Calculated properties

Formula; Space group; Case; Functional; Remark; Result
MnAuCuAl; F-43m; (110) surface, 8.6 Å film; PBEsol; doubtful; spin polarization near EF -17.13 %
CoNiSi; Pnma; Mg_{Si}, 1 of 8 replaced; r2SCAN; -; spin polarization near EF -23.26 %
L12 MnPt3; -; Ta_{Mn}, 1 of 8 replaced; HSE06; -; "spin polarization near EF 5.65 %; total spin moment ms of the cell 37.74 μB; largest atomic spin magnetic moment 4.393 μB"
Cu6ZnO8; Fm-3m; Mn substituting for Zn, 1 in 4; r2SCAN+rVV10; -; "spin polarization near EF 0.68 %; largest atomic spin magnetic moment 3.869 μB"
CSc2; P-3m1; Fe_{Sc}, 1 of 18 replaced; rSCAN; -; "spin polarization near EF -18.59 %; total spin moment ms of the cell 1.452 μB; largest atomic spin magnetic moment 2.953 μB"
Hf2Mn3Ge; R-3m; neutral Hf vacancy, 24-atom cell; PBEsol; doubtful: the cells may be in different spin or electronic states, so their differences needn't come from the stated change; "spin polarization near EF 5.89 %; total spin moment ms of the cell 1.202 μB; largest atomic spin magnetic moment 0.573 μB"
CaMn4Si4Zr; P4/mmm; Pb_{Si} (site 2 of 2), 1 of 16 replaced; LDA; doubtful: the average over energy may be far from the value at the Fermi level itself, and can even change the other way; spin polarization near EF -8.83 %
Co5Ir3Ni2; P3m1; Au_{Ir} (next to 9 Ir and 3 Ni), x_Au = 16.7%; PBEsol; doubtful; "spin polarization near EF -31.50 %; total spin moment ms of the cell 20.12 μB"